DFT results

r²SCAN+rVV10 gives a van der Waals stack of 5 MoS2 monolayers in AbA-BcB-AbA-BaB-AcA registry (site order: bottom to top, uppercase = anion) (remark: not checked against measurements) an interlayer binding energy per unit area per interface of 22.18 meV/Å^2, a potential step (top vacuum minus bottom vacuum) of -54.8 mV and a 2D electric polarization along the upward surface normal of -0.485 pC/m. rev-vdW-DF2 gives a 0°-aligned WSe2 bilayer undergoing interlayer slip from AbA-BcB to AbA-CaC stacking (under -2% biaxial strain, stacking listed bottom to top, anions in uppercase) (remark: not checked against measurements; sensitive to the choice of valence shells) an interlayer binding energy per unit area of 22.58 meV/Å^2, a sliding activation barrier E_a of 14.91 meV per unit cell, a sliding energy barrier per unit area of 1.648 meV/Å^2 and an interlayer shear strength of 446 MPa. r²SCAN+rVV10 gives a 5-layer stack of BN in Ab Bc Ca Ab Ba stacking (site order: bottom to top, uppercase = anion) (remark: not checked against measurements) an interlayer binding energy per unit area per interface of 21.46 meV/Å^2, a potential step (top vacuum minus bottom vacuum) of 368.5 mV and a 2D electric polarization along the upward surface normal of 3.263 pC/m. r²SCAN+rVV10 predicts that a 5-layer stack of WS2 in AbA BcB CaC AcA BaB stacking (site order: bottom to top, uppercase = anion) (remark: not checked against measurements) has an interlayer binding energy per unit area per interface of 22.42 meV/Å^2, a potential step (top vacuum minus bottom vacuum) of -55.3 mV and a 2D electric polarization along the upward surface normal of -0.490 pC/m.